Simulation summary

When the (010) surface of Sc5Zr4N10 (C2/m) is calculated with PET-MAD, the adsorption energy of intact H2O from a machine-learned potential, with geometries optimized by the same potential is -1.01 eV.

We ran PET-MAD on Co4Nb3B7 (113) (Cmcm, orthorhombic) and found that its adsorption energy of intact H2O from a machine-learned potential, with geometries optimized by the same potential is -1.10 eV.